crystal & symmetry & system & theory & result \\
\hline
H$_{3}$CdSI$_{3}$ & P1, no. 1 & - & r²SCAN+D3(BJ) & energy of formation -0.47 eV/atom \\
NbW$_{3}$Mo & Fmm2, no. 42 & uniaxially strained by +1% along [010] & r2SCAN meta-GGA & lattice constant a 3.177 Å; lattice constant b 4.553 Å; lattice constant c 22.54 Å; density 15.08 g/cm³; mean distance to the nearest neighbour 2.731 Å; shortest distance from Mo to its first shell of neighbours 2.716 Å \\